Calculated properties

| crystal | space group | method | high-frequency edge of the phonon DOS [cm⁻¹] | highest zone-centre LO frequency [cm⁻¹] | DOS-weighted average phonon frequency ωav [cm⁻¹] | Debye temperature ΘD based on the mean phonon frequency ⟨ω⟩ [K] | max. phononic bandgap width [cm⁻¹] | zero-point energy [meV per atom] |
|---|---|---|---|---|---|---|---|---|
| Ni₃(BO₃)₂ (nickel orthoborate) | Pnnm, no. 58 | r2SCAN+U | 1390 | 1390 | 507 | 972 | 229 | 94.2 |